Calculated properties

r2SCAN with HSE06's shift predicts that glassy Si0.94Al0.06O0.34N1.08 (remark: a learned potential made the glass) has a computed optical gap E_opt from Tauc extrapolation of 4.965 eV and an optical constant n at 633 nm of 1.922. HSE06 predicts that a tin dopant on a gallium site in glassy Ga40O60 (remark: this method failed its lab check; a learned potential made the glass) has a standard deviation of the (0/-1) trap level above EV among sites of 0.40 eV and a standard deviation of the (+1/-1) trap level above EV among sites of 0.33 eV. r2SCAN+rVV10 gives amorphous Sn65Zn22W13 oxide (remark: a learned potential made the glass) a mean Born effective charge (BEC) on oxygen atoms of -2.08 e, a mean Born effective charge (BEC) on tin atoms of 4.19 e, a mean Born effective charge (BEC) on tungsten atoms of 5.71 e and a mean Born effective charge (BEC) on zinc atoms of 2.25 e. r2SCAN predicts that melt-quenched amorphous W69Y31 (remark: a learned potential made the glass; this method failed its lab check) has a thermal conductivity (electronic + lattice) at 300 K of 4.73 W/(m K), a 300 K electronic heat conductivity λe of 4.27 W/(m K) and a phonon contribution to the thermal conductivity at 300 K of 0.46 W/(m K).